AgCuGa2Se2Te2 [C2, no. 5] / r2SCAN / Debye temperature from elastic wave velocities: 223.1 K
rock-salt NY [Fm-3m, no. 225], Sc_Y defect, 1 in every 16 substituted / PBEsol / theoretical energy separation between the highest filled and lowest empty states: 0.055 eV
Nb4AsP3 [Pmm2] / LDA / theoretical energy separation between the highest filled and lowest empty states: 0.000 eV
MoRh3Zn2 [P4/mmm], (101) surface, 10.9 Å film / HSE06 (remark: doubtful: it includes the strain energy of another functional's geometry) / surface energy: 2.14 J m⁻²
ruthenium tungsten oxide (RuWO5) [Amm2, no. 38], Se_O defect (next to 2 Ru and 1 W), 1 in every 20 substituted / HSE06 (remark: doubtful: the cell isn't fully relaxed) / ΔE_sub: 3.20 eV
ScNi intermetallic [Pm-3m, no. 221], (110) slab, 4.4 Å slab / r2SCAN / work function φ: 3.25 eV
Hf4NbZn5 [P4/mmm] / r²SCAN+SOC / density of electronic states g(E) within roughly 0.4 eV on either side of the Fermi level: 0.481 states/eV per atom
ZrTi3Fe4 intermetallic [P4/mmm, no. 123], neutral V_Fe defect, 32-atom supercell, elemental reference states / r²SCAN+rVV10 / defect formation energy: 1.23 eV